At the HSE level, the (100) face of CaFeSn$_{3}$ (I4mm, tetragonal) (4.7 Å thin film) shows a calculated band gap of 0.0 eV.
According to HSE12, FrPbBi (Imm2, orthorhombic) has a calculated band gap of 1.0 eV.
At the HSE level, the (010) face of Pd$_{6}$AgZn$_{2}$ (Fmmm, orthorhombic) (10.9 Å thin film) shows a calculated band gap of 0.0 eV.
At the HSEsol level, LaY4Se5 (R-3m) shows a calculated band gap of 0.0 eV.
According to HSE12s, RbCrVCl$_{6}$ (P312, trigonal) has a calculated band gap of 2.5 eV.
According to GGA-PBEsol, the (001) face of Rb$_{2}$TlBr$_{3}$ (Immm, orthorhombic) (14.3 Å thin film) has a calculated band gap of 3.5 eV.
According to HSE, the (10$\bar{1}$1) face of V$_{6}$WO$_{12}$ (R$\bar{3}$, rhombohedral) (11.2 Å thin film) (remark: doubtful) has a calculated band gap of 0.8 eV.
At the HSE06+D3 level, OsHBrCl5 (Cm) shows a calculated band gap of 1.9 eV.
According to GGA-PBEsol, the (100) face of Rb$_{2}$AgAuH$_{6}$ (I4/mmm, tetragonal) (5.8 Å thin film) has a calculated band gap of 2.6 eV.
According to HSE, AgTeCl3F3 (Fmm2) has a calculated band gap of 0.0 eV.
According to HSE12, a (110)-cut slab of Sc$_{2}$PdCu$_{2}$ (~12 Å thick, indexed on the ordered crystal's axes) has a calculated band gap of 0.0 eV.
According to HSE, YHf$_{5}$N$_{6}$ (C2/m, monoclinic) has a calculated band gap of 0.0 eV.